DFT results

At the r²SCAN level, Ba2Pt6SbP (C2/m) shows a permittivity at 633 nm (ε1) of -0.08 and a permittivity at 633 nm (ε2) of 19.